{"compound": "W5Si3", "space_group": "I4/mcm", "system": "point defect W_i, having pushed one Si off its site", "method": "PBEsol + dilute-defect thermodynamics", "remark": "not checked against measurements; may not be converged with the cell's size", "effective energy of formation of the defect at low temperature, stoichiometric crystal [eV]": 5.43}
{"compound": "CaAl4", "space_group": "I4/mmm", "system": "point defect Al_i", "method": "RPBE + dilute-defect thermodynamics", "remark": "not checked against measurements", "effective energy of formation of the defect at low temperature, stoichiometric crystal [eV]": 1.78}
{"compound": "TiSi2", "space_group": "Cmcm", "system": "point defect Ti_Si, the 4c Si site whose nearest neighbor is Si at 2.51 Å", "method": "RPBE + dilute-defect thermodynamics", "remark": "not checked against measurements", "effective energy of formation of the defect at low temperature, stoichiometric crystal [eV]": 2.79}
{"compound": "AlSc", "space_group": "Pm-3m", "system": "point defect Sc_Al", "method": "RPBE + dilute-defect thermodynamics", "remark": "not checked against measurements; it's magnetic in only some functionals", "effective energy of formation of the defect at low temperature, stoichiometric crystal [eV]": 0.57}
{"compound": "Pt2Si", "space_group": "I4/mmm", "system": "point defect Pt_i", "method": "r2SCAN + dilute-defect thermodynamics", "remark": "not checked against measurements; may depend on the cell's size", "effective energy of formation of the defect at low temperature, stoichiometric crystal [eV]": 2.92}
{"compound": "Mo5Si3", "space_group": "I4/mcm", "system": "Mo on Si's site, the 8h Si site", "method": "RPBE + dilute-defect thermodynamics", "remark": "not checked against measurements", "effective energy of formation of the defect at low temperature, stoichiometric crystal [eV]": 1.02}
{"compound": "Cu3Al", "space_group": "Pmmn", "system": "Al on Cu's site, the 2b Cu site, with the a axis shorter than b", "method": "RPBE + dilute-defect thermodynamics", "remark": "not checked against measurements", "effective energy of formation of the defect at low temperature, stoichiometric crystal [eV]": 0.35}
{"compound": "ScSi", "space_group": "Cmcm", "system": "point defect Si_i", "method": "r2SCAN + dilute-defect thermodynamics", "remark": "not checked against measurements", "effective energy of formation of the defect at low temperature, stoichiometric crystal [eV]": 3.36}
{"compound": "ZrSi2", "space_group": "Cmcm", "system": "point defect Zr_Si, the 4c Si site whose nearest neighbor is Si at 2.60 Å", "method": "PBEsol + dilute-defect thermodynamics", "remark": "not checked against measurements", "effective energy of formation of the defect at low temperature, stoichiometric crystal [eV]": 4.71}
{"compound": "AlRh", "space_group": "Pm-3m", "system": "point defect Al_i", "method": "RPBE + dilute-defect thermodynamics", "remark": "not checked against measurements; a host atom left its site as it relaxed; may not be converged with the cell's size", "effective energy of formation of the defect at low temperature, stoichiometric crystal [eV]": 7.33}
{"compound": "HfAl", "space_group": "Cmcm", "system": "interstitial Al", "method": "PBEsol + dilute-defect thermodynamics", "remark": "not checked against measurements", "effective energy of formation of the defect at low temperature, stoichiometric crystal [eV]": 3.12}
{"compound": "YAl3", "space_group": "P6_3/mmc", "system": "point defect Al_Y", "method": "PBEsol + dilute-defect thermodynamics", "remark": "not checked against measurements", "effective energy of formation of the defect at low temperature, stoichiometric crystal [eV]": 1.56}
{"compound": "Zr2Si", "space_group": "I4/mcm", "system": "point defect Zr_Si", "method": "PBEsol + dilute-defect thermodynamics", "remark": "not checked against measurements", "effective energy of formation of the defect at low temperature, stoichiometric crystal [eV]": 3.08}
{"compound": "TiAl3", "space_group": "I4/mmm", "system": "point defect Al_Ti, D022 structure", "method": "r2SCAN + dilute-defect thermodynamics", "remark": "not checked against measurements", "effective energy of formation of the defect at low temperature, stoichiometric crystal [eV]": 1.32}